AlBe2N2Cl [P-6m2] | GGA-PBE | ρ 3.124 g/cm3 | average distance from each atom to its closest neighbor 1.890 Å | a-axis length 2.885 Å | c-axis length 7.996 Å | average of the 6 shortest interatomic distances from the Al site 2.113 Å
ordered Ta0.5Nb0.5SF2 [P4/mmm], uniaxial strain ∥ [100]: -3%, transverse dimensions constant | CHGNet 0.3.0 (machine-learned potential) | strain energy per atom 15.22 meV atom⁻¹ | σ (uniaxial, tension positive) -8.130 GPa
SnSi2O6 [C2], biaxially strained by +1.2% in the (100) plane | SevenNet-l3i5 (machine-learned potential) | average volume per atom 15.0 Å^3/atom
ZnSiN2 [P3m1] | B3LYP | calculated min. direct gap 2.477 eV
ordered Ge0.5Si0.5O2 [C2221], biaxially strained by -1% in the (010) plane | GGA-PBEsol | lowest zone-center optical phonon frequency (negative if imaginary) 61.96 cm^-1
WNiO4 [Cmmm], without spin polarization | LDA (remark: doubtful: it includes the strain energy of another functional's geometry) | energy with respect to the ferromagnetically initialized state 15.89 meV per Ni atom
Cu3Co5 [Fmm2], biaxially strained by -0.5% in the (010) plane | LDA | calculated bandgap energy 0.00 eV
TiVCN [P4/mmm] | SevenNet-0 (machine-learned potential) | second-order elastic constant C44 86.60 GPa | Poisson's ratio (Voigt–Reuss–Hill average) 0.339 | longitudinal acoustic velocity (polycrystalline average) 8.611 km/s | vt (polycrystal) 4.250 km/s | ΘD (elastic) 669.3 K
ordered In0.75Ga0.25Te0.5S0.5 [P3m1], biaxially strained by +1.5% in the (0001) plane | PBE+D3(BJ) (remark: doubtful: the gap is so narrow that the bands may be inverted) | hole effective mass mh* harmonically averaged over directions 0.190 mₑ
In2GeSiO7 [Cm] | SevenNet-l3i5+D3(BJ) (machine-learned potential) | lowest zone-center optical phonon frequency (negative if imaginary) 97.93 cm^-1
Co9NbTaTi [P4mm], +2% (001) biaxial strain, out-of-plane dimension fixed | PW91 | near-Fermi-level density of states (DOS, window half-width ≈ 0.4 eV) 1.283 states/eV per atom | strain energy per atom 14.84 meV atom⁻¹ | half-trace of the in-plane stress tensor (compression negative) 9.444 GPa
ordered Zn0.5Hg0.5I2 [P-4m2], biaxially strained by +1.2% in the (001) plane | PET-OMat-S+D3(BJ) (machine-learned potential) | lowest zone-center optical phonon frequency (negative if imaginary) 13.12 cm^-1
ReSeO6 [P6/mmm], at 1.5 gigapascals | GGA-PBE (remark: doubtful) | near-Fermi-level density of states (DOS, window half-width ≈ 0.4 eV) 0.194 states/eV per atom
GeSb2S2Te2, sheet | LDA | calculated min. direct gap 0.350 eV
PbSbAsO6 [P-31c], +2.4% (0001) biaxial strain, out-of-plane dimension fixed | LDA | hole effective mass mh* harmonically averaged over directions 0.660 mₑ | strain energy per atom 17.18 meV atom⁻¹ | half-trace of the in-plane stress tensor (compression negative) 8.180 GPa
Cu2NiO3 [P42/mmc], +2.4% uniaxial strain along [110] | LDA | calculated bandgap energy 0.00 eV
Pd [Fm-3m] | r²SCAN | ρ 11.79 g/cm3 | average distance from each atom to its closest neighbor 2.767 Å | a-axis length 3.914 Å | average of the 12 shortest interatomic distances from the Pd site 2.767 Å [lab value: density = 11.97 g/cm³ (fcc), a = 3.89 Å (fcc, 298 K)]
InHfBaGe2 [Cmmm] | PW91 (remark: doubtful: it includes the strain energy of another functional's geometry) | ΔEf -0.33 eV atom⁻¹
Heusler SnCoCu2 | LDA (remark: not the ground state) | ΔEf 0.22 eV atom⁻¹
ordered Ga0.5Al0.5As [Cm] | r²SCAN | a-axis length 14.89 Å | lattice parameter b 4.002 Å | c-axis length 9.557 Å | ρ 4.486 g/cm3 | average distance from each atom to its closest neighbor 2.452 Å | β (conventional cell) 105.9 degrees
ordered AlP0.25As0.75 [Pm] | TPSS | electron effective mass 0.31 mₑ
Ag3In4 [I4/mmm] | LDA | a-axis length 3.079 Å | c-axis length 29.35 Å | ρ 9.344 g/cm3 | average distance from each atom to its closest neighbor 2.960 Å
TiGeO4 [P-421m], fixed SnGeO4 cell | GGA-PBEsol | average distance from each atom to its closest neighbor 1.956 Å | average of the 6 shortest interatomic distances from the Ti site 2.005 Å
Rb2FCl [Pma2], -1% uniaxial deformation along [100] | GGA-PBE | distance from Cl to its farthest first-shell neighbor 3.321 Å | ⟨ε⊥⟩ 0.203 %
ordered CdSe0.5Te0.5 [Amm2] | MACE-MPA-0 (machine-learned potential) | average volume per atom 28.5 Å^3/atom
Ge3As4 [I-43d], biaxially strained by +0.8% in the (001) plane | GGA-PBEsol | average volume per atom 22.1 Å^3/atom
LiF2H [R-3m], +2% biaxial strain in the (0001) plane | GGA-PBE | a-axis length 3.091 Å | c-axis length 13.18 Å | ρ 2.098 g/cm3 | average distance from each atom to its closest neighbor 1.379 Å | d_min(Li–first shell) 2.070 Å | distance from Li to its farthest first-shell neighbor 2.070 Å [lab value: unstrained LiF2H (CsCl2I type, R-3m): a = 3.003, c = 13.186 Å; unstrained LiF2H (R-3m): density = 2.22 g/cm³]
MgZr2N3I [P4/mmm] | r²SCAN | second-order elastic constant C33 142.0 GPa | second-order elastic constant C44 26.07 GPa | Poisson's ratio (Voigt–Reuss–Hill average) 0.286 | longitudinal acoustic velocity (polycrystalline average) 5.706 km/s | vt (polycrystal) 3.125 km/s | ΘD (elastic) 415.9 K
AlV4Te8 [F-43m] | GGA-PBE | ρ 6.213 g/cm3 | average distance from each atom to its closest neighbor 2.639 Å | a-axis length 11.02 Å | average of the 9 shortest interatomic distances from the V site 2.918 Å
IrCoAl2 [P4/mmm] | r²SCAN | magnetization M 0.10 μB per atom
Al3CuPt [P3m1], +2% (0001) biaxial strain, out-of-plane dimension fixed | PET-OMAD-S (machine-learned potential) | lowest zone-center optical phonon frequency (negative if imaginary) 92.13 cm^-1
nickeline (NiAs) [P63/mmc] | GGA-PBE | ρλ figure of merit for basal-plane transport 8.365 10⁻¹⁶ Ω m² | ρλ product along [001] 7.789 10⁻¹⁶ Ω m²